| compound | case | theory | remark | enthalpy change from reactants to products at 298 K [kJ/mol] |
|---|---|---|---|---|
| metathesis reaction SiH2ICH2CH3 + Zn(C2H5)2 → SiH2(CH2CH3)2 + Zn(C2H5)I in the gas phase | - | r²SCAN-D4//ωB97X-D3(BJ) | not checked against measurements | -96.7 |
| gas-phase oxidative addition of GeH4 to Ir(acac)(CO)2 to give IrH(GeH3)(acac)(CO)2 | acac: acetylacetonate | PBE0-D3(BJ)//ωB97X-D3(BJ) | the same calculation in ωB97M-V missed its lab check on transition metals' reaction enthalpies | -31.2 |